1. ZnGeN2 (space group I-42d, No. 122): DFT-PBEsol bulk modulus 182 GPa
2. HfSn2Se5Te (space group Cm, No. 8): rVV10 bulk modulus 31 GPa